Computed values

Q: What does PBEsol give for BaZnAgGe2 (space group I-4m2)?
A: The room-temperature resistivity is 25.4 micro-ohm cm.

Q: What does r2SCAN give for MgLaPd2 (space group R-3m)?
A: The room-temperature resistivity is 17.3 micro-ohm cm.

Task: estimate the PBEsol result for TiAuZnGa (space group Pmmm).
Answer: room-temperature resistivity 16.1 micro-ohm cm

Measurements on ZrGe2 (Cmcm) find a resistivity of 126 μΩ cm (polycrystal, hot-pressed).
Task: estimate the PBEsol result for ZrGe2 (space group Fddd).
Answer: room-temperature resistivity 15.1 micro-ohm cm

Q: What does r2SCAN give for TaAl2 (space group Cmcm)?
A: The room-temperature resistivity is 14.1 micro-ohm cm.

Task: estimate the r2SCAN result for Ag2ZnIn (space group R3m).
Answer: room-temperature resistivity 9.1 micro-ohm cm

Q: What does PBEsol give for Rh3Mg2In (space group P4/mmm)?
A: The room-temperature resistivity is 4.8 micro-ohm cm.

Q: What does r2SCAN give for HfCuNi (space group I4mm) (keeping the HfPdNi lattice)?
A: The room-temperature resistivity is 19.7 micro-ohm cm.